Calculated properties

Er$_3$Ag$_3$Sb$_4$ (No. 220) was studied in r2SCAN meta-GGA (remark: 4f moments left out), where its net magnetization equals 0.00 μB per atom.
Within r2SCAN meta-GGA, LiGdSn (No. 189) is found to have a net magnetization of 0.00 μB per atom.
Within r2SCAN meta-GGA, Lu6AgC2Bi (R-3m) is found to have a net magnetization of 0.00 μB per atom.
zeta-Ta4C3 (R-3m) was studied in r2SCAN+rVV10, where its net magnetization equals 0.00 μB per atom.
Within r2SCAN+D4, NO (No. 11) is found to have a net magnetization of 0.00 μB per atom.
RbCrZrF$_7$ (No. 63) was studied in r2SCAN+U (remark: the magnetic order is undecided), where its net magnetization equals 0.00 μB per atom.
Within r2SCAN+rVV10, Li$_4$P$_2$S$_6$ (No. 162) is found to have a net magnetization of 0.00 μB per atom.
LiAcSe$_2$ (No. 156) was studied in r2SCAN+rVV10, where its net magnetization equals 0.00 μB per atom.